DFT results

* LiPdF4 (P2_1/c, No. 14): DFT (r2SCAN) electrons per atom (filled shells, Pd 4d) 7.9, band centre from the valence band top (filled shells, Pd 4d) -2.77 eV, electrons per atom (filled shells, F 2p) 5.6, band centre from the valence band top (filled shells, F 2p) -3.66 eV
* YAuOSe (P21): DFT (r2SCAN) electrons per atom (filled shells, Se 4p) 4.6, band centre from the valence band top (filled shells, Se 4p) -2.63 eV
* Y2Ag2Ga3 (Cmcm, No. 63): DFT (r2SCAN) electrons per atom (filled shells, Y 4d) 2.0, band centre from the Fermi level (filled shells, Y 4d) -2.04 eV, electrons per atom (filled shells, Ag 4d) 9.7, band centre from the Fermi level (filled shells, Ag 4d) -5.24 eV, electrons per atom (filled shells, Ga 4s) 1.1, band centre from the Fermi level (filled shells, Ga 4s) -6.66 eV
* Rb4Np3O10 (I4/mmm, No. 139): r²SCAN+U electrons per atom (filled shells, O 2p) 4.7, band centre from the Fermi level (filled shells, O 2p) -3.66 eV